Calculated properties

Moᵢ in wurtzite GaN (charge +3, spin 3/2, about Cs symmetry, nucleus: Ga with 4 N at 1.91 to 2.02 Å, 2.81 Å from the atom with the most spin) was studied in PBEsol on HSE06 geometries (remark: the isotropic part lacks core polarization), where its Fermi contact term for ⁶⁹Ga equals 16.0 MHz and its b(⁶⁹Ga) (axial hf term, A∥ = a + 2b) equals -0.52 MHz.